Calculated properties

Be4Se3O in #215 by HSE06 hybrid DFT → computed band gap 2.52 eV